First-principles data

Crystal & Symmetry & Case & Theory & Remark & Result \\
\hline
trigonal Ni8AuCuSn2 & P3m1, No. 156 & - & r²SCAN & - & density of electronic states g(E) within roughly 0.4 eV on either side of the Fermi level 0.924 states/eV per atom \\
orthorhombic CaLaGaGe & Amm2, No. 38 & - & PET-OMat-S (machine-learned potential) & - & lowest optical phonon frequency at Γ (imaginary shown as negative) 95.19 cm-1 \\
triclinic C4H5N3O5 & P-1, No. 2 & - & r²SCAN+D3(BJ) & doubtful & harmonic average of the effective mass of holes over crystal directions 3.455 m_e \\
monoclinic TaAu6Ag & C2/m, No. 12 & - & r²SCAN & - & formation energy 0.0 eV per atom \\
rhombohedral InAl4N2P3 & R3m, No. 160 & (0001) biaxial strain, ε = +2% & SevenNet-0+D3(BJ) (machine-learned potential) & - & volume per atom 17 Å³ per atom \\
orthorhombic SrYAgSe3 & Cmcm, No. 63 & +1.5% (100) biaxial strain, out-of-plane dimension fixed & PBEsol & - & conduction-band effective mass 0.70 m_e \\
Ga7N2P5 & I-4m2 & - & SG4 & - & volume per atom 17 Å³ per atom \\
tetragonal Ga2AlAs3 & I-4m2, No. 119 & (001) biaxial strain, ε = -2.4% & r²SCAN & - & ΔE vs. the undeformed cell 10.79 meV/atom; mean in-plane stress σ∥ (positive = tensile) -3.198 GPa \\